Calculated properties

- LaBS3 [Pna21, orthorhombic], (100) facet: r²SCAN+rVV10 ionisation energy 5.85 eV
- WAlB [Cmcm]: r2SCAN V/N 11.5 Å^3/atom
- ThZnAsN [R-3m, rhombohedral]: r2SCAN ion-clamped dielectric constant (r²SCAN) 10.54
- LaSbS [I4/mmm, tetragonal], (110) facet: r²SCAN+rVV10 surface energy 0.76 J/m^2
- GaCl [C2/m, monoclinic]: r²SCAN+rVV10 average electron effective mass 0.54 m0
- LiRuSn2 [Fm-3m, cubic]: r2SCAN net magnetization 0.00 μ_B/atom
- SrAl2H2 [P-3m1, trigonal]: r²SCAN+rVV10 net magnetization 0.00 μ_B/atom
- Li4B3N3Te2 [P321, trigonal]: HSE06+D3 calculated bandgap energy 3.39 eV
- NaTaO2 [P63/mmc, hexagonal], H(i): r²SCAN+rVV10, against HSE06's band edges donor level below the CBM 1.01 eV, Hi acceptor level above the VBM 1.41 eV, trap depth of the deepest defect level, relative to the nearest band edge 1.01 eV
- CdTe with 20% ZnTe, doped with 10^17.4 cm⁻³ As, grown at 520 °C with anion share 0.2: r²SCAN log10 of the free hole concentration p in cm⁻³ 17.33, supersaturation Δμ -0.606 eV
- La2CuFeO6 [R-3, rhombohedral]: r²SCAN+U heat of formation -2.60 eV atom⁻¹
- RbHS [P21/m, monoclinic], Cl(S): the study of a defect in HSE06 (on r²SCAN+rVV10's structures) defect acceptor ionization energy EA − EV calculated with HSE06 2.40 eV, HSE06 ionization energy of the deepest defect level, measured from the nearer band edge 1.92 eV, HSE06 donor level below the CBM 1.92 eV
- BiScGeTe4 [R3m, rhombohedral]: r²SCAN+rVV10 V/N 30.7 Å^3/atom
- Cs4Li3F7 [C2/c, monoclinic]: r2SCAN mass density 4.10 g/cm³, decomposition energy (negative if stable) 10 meV per atom, atomization energy per atom 3.96 eV atom⁻¹
- NdAlTeO6 [P312, trigonal]: PBEsol mass density 5.79 g/cm³
- Pa3SnB [Pm-3m, cubic]: r²SCAN+rVV10 heat of formation -0.18 eV atom⁻¹
- K4GeO4 [P-1, triclinic], N(O): r²SCAN, against HSE06's band edges trap depth of the deepest defect level, relative to the nearest band edge 1.48 eV, donor level below the CBM 3.44 eV, dopant's acceptor transition level relative to the VBM 3.06 eV
- cubic pyrochlore Sc2Ge2O7: r2SCAN mass density 5.20 g/cm³, decomposition energy (negative if stable) -8 meV per atom, atomization energy per atom 6.02 eV atom⁻¹
- Sr2AlH4I3 [P21, monoclinic]: r²SCAN+rVV10 net magnetization 0.00 μ_B/atom
- LiAlO2 [I41/amd]: r2SCAN calculated bandgap energy 7.15 eV
- D1a MoNi4, (110) facet, non-spin-polarized: r2SCAN electron work function 4.54 eV
- Ba2P [P-3m1, trigonal]: r²SCAN+rVV10 V/N 50.1 Å^3/atom
- ZrIr5AuAl3 [P4/mmm, tetragonal]: r2SCAN net magnetization 0.00 μ_B/atom
- La2Pd2Cd [P4/mbm, tetragonal]: r²SCAN+rVV10 mass density 8.24 g/cm³, decomposition energy (negative if stable) -20 meV per atom, atomization energy per atom 4.51 eV atom⁻¹, density of states at the Fermi level 0.60 per eV per atom
- Sr2La7In3N3 [Cmmm, orthorhombic]: PBE V/N 27.8 Å^3/atom
- BaSbO2Cl [Cmcm, orthorhombic]: r²SCAN+rVV10 net magnetization 0.00 μ_B/atom
- LiZnVS4 [I-4, tetragonal]: r²SCAN+rVV10 V/N 21.6 Å^3/atom
- La3O4I [P4/mmm, tetragonal]: r²SCAN+rVV10 V/N 20.6 Å^3/atom
- In2O3: In2O3 with 4 O added, in charge state −2, structure 77bf04: PBEsol E − E_initial 0.21 eV
- ScAlTeO6 [P312]: LDA V/N 10.5 Å^3/atom
- Ca2Ti2O5Cl2 [I4/mmm, tetragonal]: rev-vdW-DF2 net magnetization 0.00 μ_B/atom
- ThNF [R-3m, rhombohedral]: r2SCAN V/N 15.7 Å^3/atom